DFT results

With DFT (r2SCAN), we obtain for the Sc-Ti-Co compound ScTiCo4 (space group F-43m, No. 216) (remark: metallic, and in good metals electrons carry most of the heat) an electronic thermal conductivity by Wiedemann Franz at 300 K of 17 W/(m K), a bulk over shear modulus of 2.79, a longitudinal sound speed of 5.74 km/s, a transverse sound speed of 2.83 km/s, a mean sound speed of 3.17 km/s, a Debye temperature of 402 K and a minimum lattice thermal conductivity of 1.1 W/(m K).